Simulation summary

| Crystal | Space group | Method | Remark | Result | experimental value |
|---|---|---|---|---|---|
| Er2PdGa3 | Cm | DFT-r2SCAN | 4f moments left out | magnetic moment 0.00 μB per atom | - |
| MgHg4Te5 | I-4, No. 82 | DFT-r2SCAN | - | density 6.92 g/cm3; energy above the lowest-energy combination of other phases 10 meV atom⁻¹; cohesive energy per atom 1.85 eV per atom | - |
| defect chalcopyrite CdAl2Te4 | I-4 | r2SCAN with independent particles and HSE06's gap | - | polarization anisotropy of the absorption onset 0.17 eV; IPA optical dielectric constant 7.35; theoretical maximum solar cell efficiency for a film 500 nm thick 7.1 %; absorption coefficient at 589 nm 0.00 per μm | - |
| RbCaAs | P63/mmc, No. 194 | DFT-HSE06 | - | calculated Eg (direct) 1.56 eV | - |
| Sc5Zr4N10 | C2/m | DFT-r2SCAN | - | magnetic moment 0.00 μB per atom | - |
| ZnIn2Se2S2 | P-42m, No. 111 | r2SCAN+rVV10 | - | volume per atom 25.3 Å^3/atom | - |
| RaGa4O7 | Pnma, No. 62 | DFT-r2SCAN | - | heat of formation -2.27 eV per atom | - |
| rhombohedral BiAlO3 | R3c | phonons at Γ and the response to a field (r2SCAN) | - | static relative permittivity supplied to AMSET 47.5; effective POP energy 59 meV | - |
| MgInGaO4 | R3m, No. 160 | DFT-r2SCAN | - | compression modulus 169 GPa | - |
| phenacite-type Zn2GeO4 | - | MPB, on r2SCAN with the gap of HSE06 | - | min. wavelength for anomalous dispersion (negative β2) in a waveguide 746 nm | - |
| CuAl2AsSe2 | I-4m2 | DFT-r2SCAN | - | BTE-calculated LTC along the a axis at 300 K using r2SCAN 10.04 W/m-K; BTE-calculated b-direction phonon thermal conductivity κph at 300 K in r2SCAN 10.04 W/m-K; lattice thermal conductivity along [001] at 300 K obtained by solving the BTE with r2SCAN force constants 4.79 W/m-K; phonon mean-free-path at a normalised accumulated thermal conductivity of 0.5 at 300 K (Peierls–Boltzmann equation, r²SCAN) 92.8 nm; isotropic average of the lattice thermal conductivity tensor at 300 K without isotopic disorder (phonon Boltzmann equation, r2SCAN meta-GGA) 8.41 W/m-K; 4-phonon to total scattering rate ratio τ_4ph⁻¹/τ_tot⁻¹ for heat-carrying modes at 300 K (r2SCAN) 15.9 % | - |
| chalcopyrite ZnGeP2 | - | DFT-HSE06 | - | calculated Eg (direct) 2.06 eV; density 4.13 g/cm3; energy above the lowest-energy combination of other phases -36 meV atom⁻¹ | smallest direct gap = 2.37 eV (chalcopyrite, 300 K, A transition, pseudodirect material), density = 4.17 g/cm³ (chalcopyrite) |